Simulation summary

Compound; Symmetry; Functional; Remark; Bulk over shear modulus; Longitudinal sound speed [km/s]; Transverse sound speed [km/s]; Mean sound speed [km/s]; Debye temperature [K]; Minimum lattice thermal conductivity [W/(m K)]
Ba8AuN2; C2/m; r2SCAN+rVV10; metallic, and in good metals electrons carry most of the heat; 2.27; 1.80; 0.95; 1.06; 85; 0.15